{"formula": "CaAlSiN3", "sg": "P21, #4", "xc": "PET-MAD-S 1.6 (machine-learned potential)", "energy of formation [eV per atom]": -1.55}
{"formula": "TaVGe", "sg": "I4/mmm", "xc": "DFT (PBEsol)", "energy of formation [eV per atom]": -0.41}
{"formula": "SrPt3O6", "sg": "Cmmm, #65", "xc": "DFT (PBEsol)", "energy of formation [eV per atom]": -1.11}
{"formula": "Pb6S5Te", "sg": "C2/m, #12", "xc": "SevenNet-0 (machine-learned potential)", "energy of formation [eV per atom]": -0.51}